Computed values

Er5OsGe3 (space group P63/mcm) / r2SCAN / volume per atom: 22.9 Å³ per atom
Th8Zn5Ga3Si10 (space group Amm2) / r2SCAN / volumetric mass density: 8.32 g/cm³ / formation energy ΔEcp relative to the most competing phases: 37 meV/atom / N(EF): 0.50 per eV per atom
monoclinic TaVO5 (space group P21/c, #14) / r²SCAN+U+rVV10 / bulk modulus B0: 38 GPa
(100) orthorhombic AgSbS2 surface (space group Pnma, #62) / r²SCAN+rVV10 / IP: 5.98 eV
monoclinic LiLa2YTa2O8F4 (space group C2/c, #15) / r2SCAN / volumetric mass density: 6.57 g/cm³ / formation energy ΔEcp relative to the most competing phases: 13 meV/atom / energy of cohesion: 6.80 eV/atom
MgNiAl6V8O32 (space group P1), (-111) surface / r²SCAN+rVV10 / CBM depth below vacuum (semi-local functional): 7.98 eV / ionization potential (semilocal DFT): 9.28 eV
Sc2TiO5 (space group Cmc21) / HSE06 / calculated direct gap Eg^dir: 5.09 eV / volumetric mass density: 3.64 g/cm³ / formation energy ΔEcp relative to the most competing phases: -6 meV/atom
Al2SnTe4 (space group I422) / r²SCAN+rVV10 / formation energy from the elements: -0.40 eV/atom
tetragonal Ti3Cu2ZnAl6 (space group P4/mmm, #123) / r²SCAN+rVV10 / volume per atom: 14.6 Å³ per atom
rhombohedral Ca3Ga2As2S2 (space group R-3m, #166), point defect Va_S[0], S-rich / r²SCANh / formation energy E_f: 5.38 eV
cubic NaLaRuH6 (space group F-43m, #216) / r2SCAN / volume per atom: 10.8 Å³ per atom
monoclinic In5SbAs2P2 (space group C2, #5) / the study of doping limits (r²SCAN+rVV10, against HSE06's band edges) / p-type dopability limit above the valence band edge: -0.47 eV / n-type doping limit below the conduction band minimum: -0.93 eV
tetragonal SrZrSb (space group P4/nmm, #129) / r²SCAN+rVV10 / bulk modulus B0: 56 GPa
(100) monoclinic Ag2CdSiSe2S2 surface (space group C2, #5) / r2SCAN (remark: may be polar) / surface energy per unit area: 0.94 J/m2
(001) tetragonal Ca4GeTeSeS3 surface (space group P4/nmm, #129) / r²SCAN+rVV10 / surface energy per unit area: 0.32 J/m2
Hf3ZrNi4 (space group Imm2) / r2SCAN / volume per atom: 16.1 Å³ per atom
cubic ordered Sr0.25Ca0.75Se (space group Pm-3m, #221) / an optimally tuned hybrid (PBE-based) / tuned short-range Hartree–Fock exchange fraction: 39.6 % / spread of the WF selected for tuning: 2.41 Å²
hexagonal Hf2GeAs (space group P63/mmc, #194) / r2SCAN / calculated bandgap: 0.00 eV
monoclinic CaMnGeO4 (space group P21/c, #14) / r²SCAN+U / Gibbs free energy of OH adsorption: 0.03 eV / oxygen evolution overpotential η: 0.69 V / free energy change from *OH to *O: 1.92 eV / absolute deviation of ΔG_O − ΔG_OH from 1.6 eV: 0.32 eV
Li3Ni2ZnAs3 (space group Amm2), (120) surface, no spin / r²SCAN+rVV10 / surface energy per unit area: 1.01 J/m2
rhombohedral Ba4ZrW2O12 (space group R-3m, #166) / r2SCAN / volumetric mass density: 7.00 g/cm³ / formation energy ΔEcp relative to the most competing phases: 24 meV/atom / energy of cohesion: 6.43 eV/atom
RuIr3Te8 (space group P-3m1) / r2SCAN / volume per atom: 25.0 Å³ per atom
BiZr31O64 (space group Amm2) / HSE06 / calculated bandgap: 1.94 eV
tetragonal PdTi9O20 (space group I-4, #82) / r²SCAN+U / calculated bandgap: 1.97 eV
monoclinic Mo36N19 (space group Cm, #8), point defect Va_N[0], N-rich / r2SCAN / formation energy E_f: 0.40 eV
AuScO2 (space group P63/mmc), (10-10) surface / r2SCAN / surface energy per unit area: 0.86 J/m2
tetragonal CdInAlGeP4 (space group I-4, #82), point defect Si_Al / the study of a defect (r²SCAN, against HSE06's band edges) / ΔEf of the defect at midgap under optimal growth conditions for its formation: 0.01 eV
triclinic La8Ti7IrNb8O47F (space group P1, #1) / r²SCANh / calculated bandgap: 2.09 eV
(10-1) triclinic TaW2Mo surface (space group P1, #1) / r2SCAN / surface energy per unit area: 3.26 J/m2
tetragonal BaTi10Tc8Ge2 (space group P4/nmm, #129) / r2SCAN / volumetric mass density: 6.95 g/cm³ / formation energy ΔEcp relative to the most competing phases: 13 meV/atom / energy of cohesion: 5.66 eV/atom / N(EF): 0.73 per eV per atom
trigonal SnGe6As (space group P-3m1, #164) / r2SCAN / volumetric mass density: 5.41 g/cm³ / formation energy ΔEcp relative to the most competing phases: 21 meV/atom / energy of cohesion: 3.67 eV/atom / N(EF): 0.10 per eV per atom
hexagonal Ti4Au2AlN2 (space group P63/mmc, #194) / r2SCAN / formation energy from the elements: -1.13 eV/atom